Within r2SCAN+U shifted to the HSE06 gap, SrFePoO6 [C2, #5] is found to have an index of refraction at 589 nm for light polarized 19° from the c-axis of 2.13, a refractive index at 589 nm in a direction 21° from the a axis of 2.67 and a refractive index along the b axis at 589 nm of 2.73.
NaCuHfSe2S [Cmcm] was studied in DFT-r2SCAN, where its VB1–VB2 splitting equals 0.27 eV.
Cs2AgU3Se8 [Cm] was studied in r2SCAN+rVV10, where its calculated E_gap equals 0.0 eV.
Within DFT-r2SCAN, Ag2Ga5Al4 [C2/m, #12] is found to have a plasma frequency of 7.52 eV, a vF,rms of 10.7 ×10⁵ m/s, a ρλ of 9.93 ×10⁻¹⁶ Ω m², a ħω_p,min of 6.17 eV, an ωp,max of 8.14 eV and a resistivity × MFP along the best axis of 8.50 ×10⁻¹⁶ Ω m².
MgMn2C [P63/mmc] was studied in DFT-r2SCAN, where its plasma frequency equals 2.82 eV, its vF,rms equals 2.97 ×10⁵ m/s, its ρλ equals 20.1 ×10⁻¹⁶ Ω m², its ħω_p,min equals 1.44 eV, its ωp,max equals 3.31 eV and its resistivity × MFP along the best axis equals 15.3 ×10⁻¹⁶ Ω m².
Within DFT-r2SCAN, In5Sb [Amm2] is found to have an unscreened Drude ħω_p of 6.49 eV, a minimum principal-axis bare plasma energy ħω_p,min of 5.45 eV, a lowest plasmon frequency of 11.74 eV, a negative of the ratio of the real to the imaginary part of the permittivity at 633 nm of 1.3, an αs (opaque sample) of 17 % and a luminous transmittance of a 10 nm thick film of 14 %.
RbBaUSe4 [I4mm, #107] was studied in r2SCAN+rVV10, where its mean atoms-in-molecules (AIM) basin volume for Rb equals 29.3 Å3, its mean atoms-in-molecules (AIM) basin volume for Ba equals 31.2 Å3, its mean atoms-in-molecules (AIM) basin volume for U equals 19.0 Å3 and its mean atoms-in-molecules (AIM) basin volume for Se equals 40.2 Å3.
MgNi2H3 [Cmce, #64] was studied in DFT-r2SCAN, where its mean atoms-in-molecules (AIM) basin volume for Mg equals 5.5 Å3, its mean atoms-in-molecules (AIM) basin volume for Ni equals 12.9 Å3 and its mean atoms-in-molecules (AIM) basin volume for H equals 4.7 Å3.
Within DFT-r2SCAN, TiIr4Ga3 [Pmma] is found to have a worst-axis ρ0λ of 57.6 ×10⁻¹⁶ Ω m².
Within r2SCAN+rVV10, Y6AlSb2 [P-62m, #189] is found to have a magnetic moment at the Al site of -0.08 Bohr magnetons.
PdPt6B3 [P1, #1] was studied in DFT-r2SCAN, where its density of states at the Fermi level with spin-orbit coupling equals 0.38 per eV per atom.
Within DFT-r2SCAN, ordered Hf0.5Ti0.5N [R-3m, #166] is found to have a size of the Ti NMR quadrupolar coupling CQ of 0.624 MHz, a position of the highest-frequency peak in the titanium NQR spectrum of 0.134 MHz and a principal EFG component Vzz at the N site of -0.03 ×10²¹ V/m².
Within DFT-r2SCAN, Mg8In2Ga [C2/m, #12] is found to have a formation energy from the elements of -0.1 eV atom⁻¹.
HgAsP [P3m1, #156] was studied in r2SCAN+rVV10, where its electron effective mass equals 0.17 m₀.
Within DFT-r2SCAN, LaIrPtIn5 [Imm2, #44] is found to have an unscreened Drude ħω_p of 4.39 eV, a minimum principal-axis bare plasma energy ħω_p,min of 3.87 eV, a lowest plasmon frequency of 12.53 eV, a negative of the ratio of the real to the imaginary part of the permittivity at 633 nm of 0.10, an αs (opaque sample) of 40 % and a luminous transmittance of a 10 nm thick film of 22 %.
Cr4Mn5 [I4/mmm] was studied in DFT-r2SCAN, where its plasma frequency equals 3.97 eV, its vF,rms equals 3.52 ×10⁵ m/s, its ρλ equals 11.6 ×10⁻¹⁶ Ω m², its ħω_p,min equals 3.68 eV, its ωp,max equals 4.11 eV and its resistivity × MFP along the best axis equals 10.4 ×10⁻¹⁶ Ω m².
Na2Tc3O7 [P-1, #2] was studied in DFT-r2SCAN, where its total magnetic moment per atom equals 0.0 μ_B/atom.
Within DFT-r2SCAN, the 119Sn Mössbauer spectrum of Ni2SnSb [P-6m2] is found to have a chemical isomer shift of tin relative to SnO2 or CaSnO3 of 1.84 mm/s, a Sn quadrupole splitting of -0.88 mm/s, a principal EFG component Vzz at the Sn site of 10.6 ×10²¹ V/m² and an asymmetry parameter η of the Sn EFG tensor of 0.00.
LaBO3 [Pnma, #62] was studied in DFT-r2SCAN, where its energy above the convex hull equals 0.0 meV/atom, its cohesive energy of the solid equals 7.07 eV atom⁻¹ and its crystallographic density Dx equals 5.30 g cm⁻³. In experiments on LaBO3 (high-temperature monoclinic, P21/m), the density is 5.12 g/cm³ (X-ray density).
Within r2SCAN+rVV10, La3IrBiO [P2_1/m, #11] is found to have an interband imaginary permittivity ε″ at 0.5 eV of 2.4, an interband imaginary permittivity ε″ at 0.75 eV of 11, an interband imaginary permittivity ε″ at 1 eV of 14, an interband imaginary permittivity ε″ at 1.25 eV of 10, an interband imaginary permittivity ε″ at 1.5 eV of 13 and an interband imaginary permittivity ε″ at 2 eV of 13.
PbYbBr4 [P2/m, #10] was studied in DFT-HSE06, where its calculated E_gap equals 2.3 eV.
Ag3TaSe2S2 [Cmm2, #35] was studied in r2SCAN+rVV10, where its principal EFG component Vzz at the S site equals -3.40 ×10²¹ V/m², its asymmetry parameter η of the S EFG tensor equals 0.02, its size of the S NMR quadrupolar coupling CQ equals 5.71 MHz and its position of the highest-frequency peak in the sulfur NQR spectrum equals 2.85 MHz.
Within DFT-r2SCAN, La2P3N7 [C2/c, #15] is found to have a N 2p orbital occupancy per atom of 4.2 and a DOS-weighted average of E − E_VBM over occupied N 2p states of -3.05 eV.
Within DFT-r2SCAN, Hf3TiIn [Cmcm, #63] is found to have an unscreened Drude ħω_p of 2.62 eV, a minimum principal-axis bare plasma energy ħω_p,min of 1.92 eV, a lowest plasmon frequency of 16.39 eV, a negative of the ratio of the real to the imaginary part of the permittivity at 633 nm of 0.14, an αs (opaque sample) of 41 % and a luminous transmittance of a 10 nm thick film of 23 %.
Hg3GeO2F6 [P-3m1] was studied in r2SCAN+rVV10, where its m* of holes parallel to the (001) plane equals 3.2 m₀ and its hole eff. mass (c direction) equals 10 m₀.
Y2ScCu [Pnma] was studied in DFT-r2SCAN, where its principal EFG component Vzz at the Y site equals -5.56 ×10²¹ V/m², its asymmetry parameter η of the Y EFG tensor equals 0.30, its principal EFG component Vzz at the Sc site equals -1.91 ×10²¹ V/m², its asymmetry parameter η of the Sc EFG tensor equals 0.70, its size of the Sc NMR quadrupolar coupling CQ equals 10.2 MHz and its position of the highest-frequency peak in the scandium NQR spectrum equals 2.06 MHz.
Within DFT-r2SCAN, Tb3Ni13B2 [P6/mmm, #191] (remark: 4f moments left out) is found to have a logarithmic volume derivative of the magnetic moment of 1.89 and a bulk modulus of elasticity of 170 GPa.
Within r2SCAN+U, Rb3V(PO4)2 [P-3m1, #164] is found to have an n-type DOS effective mass of 6.1 m₀, an effective conduction band density of states (300 K) of 3.8e+20 cm⁻³, an energy offset of the next same-spin conduction band of 1.19 eV, an effective mass of a hole (m*h) of 4.6 m₀, a DOS effective mass m*_DOS (holes) of 7.1 m₀ and an effective density of states in the valence band at 300 K of 4.8e+20 cm⁻³.
MnTa2O6 [P2/c] was studied in r2SCAN+U, where its calculated minimum direct energy gap equals 2.35 eV and its calculated band-gap energy (incl. SOC) equals 2.25 eV.
Within DFT-r2SCAN, YMg2GaGe2 [Pmc21] is found to have a mean Bader effective charge QB of Y of 1.57 e, a mean Bader effective charge QB of Mg of 1.51 e, a mean Bader effective charge QB of Ga of -0.40 e and a mean Bader effective charge QB of Ge of -2.09 e.
Within DFT-r2SCAN, YCu2As2O4Te2 [C2/m, #12] is found to have a PDOS(EF) of yttrium 4d orbitals per eV per atom of Y of 0.007, a PDOS(EF) of copper 3d orbitals per eV per atom of Cu of 0.25, a PDOS(EF) of arsenic 4s orbitals per eV per atom of As of 0.011, a PDOS(EF) of arsenic 4p orbitals per eV per atom of As of 0.064, a PDOS(EF) of oxygen 2p orbitals per eV per atom of O of 0.017 and a PDOS(EF) of tellurium 5s orbitals per eV per atom of Te of 0.012.
Ba2Sr3Ge3Si4 [P-62m] was studied in DFT-r2SCAN, where its calculated E_gap equals 0.0 eV.